crystal; symmetry; case; theory; remark; result; observed
V₄Mo₃Rh; P4/mmm, No. 123; -; SCAN+rVV10; -; density of states within about 0.2 eV of the Fermi level 0.848 states/eV per atom; -
HgSnSTe; P2/m; -; DFT (r2SCAN); -; density of states within about 0.2 eV of the Fermi level 0.249 states/eV per atom; -
Ag4Ga3; I4mm; -; DFT (r2SCAN); doubtful; density of states within about 0.2 eV of the Fermi level 0.368 states/eV per atom; -
BeSn₂HgSe₄; P2/m, No. 10; -; DFT (r2SCAN); -; density of states within about 0.2 eV of the Fermi level 0.219 states/eV per atom; -
CoAu₂AgIn₂; R3m, No. 160; -; BLYP; -; "density of states within about 0.2 eV of the Fermi level 0.931 states/eV per atom; spin polarisation near the Fermi level -56.09 %; largest spin moment on one atom 1.804 μB"; -
TaNb2N3; Immm; at 3 GPa; DFT (r2SCAN); -; density of states within about 0.2 eV of the Fermi level 0.439 states/eV per atom; -
Ti₄N₃; I4/mmm, No. 139; at 2.5 GPa; DFT (r2SCAN); -; density of states within about 0.2 eV of the Fermi level 0.524 states/eV per atom; -
RuMo₄Ni; P3m1, No. 156; at 5 GPa; DFT (r2SCAN); -; density of states within about 0.2 eV of the Fermi level 0.876 states/eV per atom; -
manganese ditelluride (MnTe₂); P6₃mc, No. 186; lattice fixed to that of TiTe₂; rev-vdW-DF2; -; "density of states within about 0.2 eV of the Fermi level 0.692 states/eV per atom; spin polarisation near the Fermi level -17.88 %; largest spin moment on one atom 2.884 μB"; unstrained MnTe2 (cubic, Pa-3): ordered moment 5 μB (for Mn, 4.2 K)
NpPt2Ge2; I4/mmm; -; optB86b-vdW; not the ground state; "density of states within about 0.2 eV of the Fermi level 1.577 states/eV per atom; spin polarisation near the Fermi level 45.24 %; largest spin moment on one atom 3.694 μB"; -
LuAu2; P6/mmm; -; vdW-DF-cx; -; "density of states within about 0.2 eV of the Fermi level 0.606 states/eV per atom; mean Fermi velocity 6.128 10⁵ m/s"; -
CrGeO3; Pmma; spins ferromagnetic; PBEsol+SOC; -; "density of states within about 0.2 eV of the Fermi level 0.315 states/eV per atom; largest spin moment on one atom 3.453 μB; largest orbital moment on one atom, in size 0.040 μB"; -